Calculations on the reaction Rh(MeCp)(chd)* + O* → Rh(chd)* + cyclo[C(CH3)(O)CHCHCHCH]* on Rh(100) (chd: 1,3-cyclohexadiene) with harmonic transition-state theory on r²SCAN+rVV10//rev-vdW-DF2 (remark: the same calculation in rev-vdW-DF2 missed its lab check on barriers; the path may rise further; only an estimate, as no saddle converged) yield a log10 of the backward rate constant in s⁻¹ (300 °C, per site at unit coverages) of -10.8.
With harmonic transition-state theory on RPBE//rev-vdW-DF2, we obtain for the reaction Ru(PhEt)* + O* → Ru(cyclo[C(CHCH3)CHCHCHCHCH])* + OH* on Ru(0001) (PhEt: ethylbenzene) (remark: an adsorbate's ring lies on the surface, and has nearly left its metal; the barrier may be too low, as DFT didn't follow the whole path) a log10 of the backward rate constant in s⁻¹ (300 °C, per site at unit coverages) of 10.7.